At the LDA level, Zn2InN (space group P63/mmc) (at the lattice parameters of Mg2InN) shows an average DOS within approximately ±0.2 eV of the Fermi level of 0.347 states/eV per atom.

According to OFR2, ScGa2AlN4 (space group P3m1) (under biaxial strain of -3% in the (0001) plane) has a V/N of 11.4 Å^3/atom.

At the HSE06 level, Ga2AlN2As (space group P3m1) shows a V/N of 14.3 Å^3/atom.

At the optB88-vdW level, Y3RhAl3Sn2 (space group P-62m) shows an average DOS within approximately ±0.2 eV of the Fermi level of 0.283 states/eV per atom.